| compound | symmetry | functional | result |
|---|---|---|---|
| As2 O6 Yb1 | P-31m, No. 162 | r²SCAN | states at Fermi level with spin-orbit coupling 0.47 per eV per atom |
| Ni1 Ru2 Ti3 | P4/mmm, No. 123 | r²SCAN | bulk modulus 205 GPa |
| Cu1 In1 Se8 Ti4 | R3m, No. 160 | r²SCAN | formation energy -1.13 eV/atom |
| Au2 Ca2 La1 | P4/mbm, No. 127 | r²SCAN | absorption of a small sphere in water (400 to 700 nm) 35 μm²/μm³; absorption of a small sphere in water (700 to 1350 nm) 5.8 μm²/μm³ |